Simulation summary

silver cadmium iodide (I-42m, no. 121), n-type conduction | r²SCAN + SOC | thermoelectric power at 300 K and a carrier density of 1e+18 cm⁻³: -324 μV/K | thermoelectric power at 300 K and a carrier density of 1e+19 cm⁻³: -145 μV/K | thermoelectric power at 300 K and a carrier density of 1e+20 cm⁻³: -41 μV/K
GeNbRh (F-43m, no. 216), positive charge carriers (holes) | r²SCAN + SOC (remark: The undoped crystal's own electrons and holes change the coefficient by 10 μV/K or more up to 10¹⁹ per cm³ at 900 K, and the second set's often at heavier doping and lower temperature too. Those values hang on the gap, and on giving electrons and holes the same relaxation time. HSE06 gives these bands a gap of 1.33 eV) | thermoelectric power at 300 K and a carrier density of 1e+18 cm⁻³: 565 μV/K | thermoelectric power at 300 K and a carrier density of 1e+19 cm⁻³: 369 μV/K | thermoelectric power at 300 K and a carrier density of 1e+20 cm⁻³: 194 μV/K | thermoelectric power at 300 K and a carrier density of 1e+21 cm⁻³: 99 μV/K
Br4ORb6 (R-3c, no. 167), positive charge carriers (holes) | r²SCAN + SOC (remark: The holes are so heavy that they may hop rather than move in bands, which the calculation assumes) | thermoelectric power at 300 K and a carrier density of 1e+18 cm⁻³: 786 μV/K | thermoelectric power at 300 K and a carrier density of 1e+19 cm⁻³: 588 μV/K | thermoelectric power at 300 K and a carrier density of 1e+20 cm⁻³: 389 μV/K | thermoelectric power at 300 K and a carrier density of 1e+21 cm⁻³: 190 μV/K
Ba9Ge4O (I4/m), holes | HSE06 + SOC | thermoelectric power at 300 K and a carrier density of 1e+18 cm⁻³: 598 μV/K | thermoelectric power at 300 K and a carrier density of 1e+19 cm⁻³: 402 μV/K | thermoelectric power at 300 K and a carrier density of 1e+20 cm⁻³: 219 μV/K | thermoelectric power at 300 K and a carrier density of 1e+21 cm⁻³: 72 μV/K
Ba4C2CuNaO10 (I-42m, no. 121), positive charge carriers (holes) | r²SCAN + SOC | thermoelectric power at 300 K and a carrier density of 1e+18 cm⁻³: 630 μV/K | thermoelectric power at 300 K and a carrier density of 1e+19 cm⁻³: 432 μV/K | thermoelectric power at 300 K and a carrier density of 1e+20 cm⁻³: 234 μV/K | thermoelectric power at 300 K and a carrier density of 1e+21 cm⁻³: 56 μV/K
Ba2MgUO6 (Fm-3m), holes | HSE06 + SOC (remark: The holes are so heavy that they may hop rather than move in bands, which the calculation assumes) | thermoelectric power at 300 K and a carrier density of 1e+18 cm⁻³: 822 μV/K | thermoelectric power at 300 K and a carrier density of 1e+19 cm⁻³: 624 μV/K | thermoelectric power at 300 K and a carrier density of 1e+20 cm⁻³: 425 μV/K | thermoelectric power at 300 K and a carrier density of 1e+21 cm⁻³: 222 μV/K
O8Pt3Zn2 (C2/m, no. 12), positive charge carriers (holes) | HSE06 + SOC | thermoelectric power at 300 K and a carrier density of 1e+18 cm⁻³: 603 μV/K | thermoelectric power at 300 K and a carrier density of 1e+19 cm⁻³: 406 μV/K | thermoelectric power at 300 K and a carrier density of 1e+20 cm⁻³: 222 μV/K | thermoelectric power at 300 K and a carrier density of 1e+21 cm⁻³: 92 μV/K
Ag5F8In (C2/m, no. 12), n-type conduction | HSE06 + SOC | thermoelectric power at 300 K and a carrier density of 1e+18 cm⁻³: -402 μV/K | thermoelectric power at 300 K and a carrier density of 1e+19 cm⁻³: -211 μV/K | thermoelectric power at 300 K and a carrier density of 1e+20 cm⁻³: -68 μV/K